First-principles data

Ag4Cu (space group I4/mmm), Zn substituting for Ag (next to 8 Ag and 4 Cu), 1 in 20 / PBEsol / density of states within about 0.4 eV of the Fermi energy: 0.254 states/eV per atom
La2Pt3AgSi4 (space group P-4m2), Ge-for-Si substitution (GeSi) (site 1 of 3), 25% Ge / rVV10 / density of states within about 0.4 eV of the Fermi energy: 0.484 states/eV per atom
Rb2PdAgF6 (space group I4/mmm), neutral missing F atom (VF) (site 1 of 2), 30-atom cell / WC / density of states within about 0.4 eV of the Fermi energy: 0.234 states/eV per atom
L12 Pt3In (space group Pm-3m), Fe substituting for Pt, 1 in 24 / HSE06 / density of states within about 0.4 eV of the Fermi energy: 0.414 states/eV per atom / spin polarization near the Fermi level: -13.36 % / total magnetic moment per cell: 6.777 Bohr magnetons / maximum local spin moment: 3.808 Bohr magnetons